Simulation summary

* α-WO3 (P4/nmm): DFT (PBEsol) shear modulus (Hill average) 100.1 GPa, Young's modulus (Hill average) 255.0 GPa, energy relative to the Pm-3m structure -17.02 meV/atom